First-principles data

With PBE, we obtain for Al$_{2}$GaInCu$_{4}$O$_{8}$ (space group P2/m, monoclinic) a mixing enthalpy with respect to Pnnm Cu$_{2}$InAlO$_{4}$ and Pnnm Cu$_{2}$GaAlO$_{4}$ of 16.07 meV atom⁻¹.